crystal & symmetry & method & theoretical onset–gap separation (E$_{onset}$ − E$_{gap}$) [eV] & direct-transition absorption onset at α = 10 × 10⁴ cm⁻¹ [eV] & 589 nm absorption coefficient due to k-conserving transitions [per μm] & theoretical maximum power conversion efficiency of a 0.5 μm thick solar cell from direct absorption [%] \\
\hline
BaCuIrO6 & C2 & r²SCAN shifted to the HSE06 gap & 0.06 & 1.81 & 16 & 26.4 \\
CaAg$_2$SiS$_4$ & I222, No. 23 & r²SCAN shifted to the HSE06 gap & 1.42 & 3.54 & 0.036 & 4.3 \\
CeAgTeSe & R$\bar{3}$m, No. 166 & r²SCAN+rVV10 shifted to the HSE06 gap & 0.21 & 3.36 & 0.00 & 9.3 \\
Ca2IrH5 & I4mm & r²SCAN shifted to the HSE06 gap & 0.00 & 2.14 & 9.5 & 30.2 \\
PdSCl$_2$ & P$\bar{1}$, No. 2 & r²SCAN+rVV10 shifted to the HSE06 gap & 0.07 & 2.84 & 0.00 & 9.8 \\
RbPuSnSe3 & P21/m & r²SCAN+rVV10 shifted to the HSE06 gap & 0.33 & 2.88 & 4.5 & 22.8 \\
FrLa$_2$CuS$_4$ & Cmcm, No. 63 & r²SCAN+rVV10 shifted to the HSE06 gap & 1.26 & 3.45 & 0.40 & 8.1 \\
NbSeCl$_3$ & P2/c, No. 13 & r²SCAN+rVV10 shifted to the HSE06 gap & 0.36 & 3.09 & 0.28 & 13.5 \\
auric chloride (AuCl$_3$) & P2$_1$/c, No. 14 & r²SCAN+rVV10 shifted to the HSE06 gap & 0.28 & 2.80 & 0.00 & 9.4 \\
Pb2Pa2S7 & Imm2 & r²SCAN shifted to the HSE06 gap & 0.21 & 2.17 & 7.7 & 25.6 \\
Ba$_2$Cu$_2$PaSe$_5$ & C2/m, No. 12 & r²SCAN+rVV10 shifted to the HSE06 gap & 0.34 & 3.31 & 1.4 & 21.0 \\
BiSbCl & C2/m & r²SCAN+rVV10 shifted to the HSE06 gap & 0.28 & 1.52 & 28 & 20.9 \\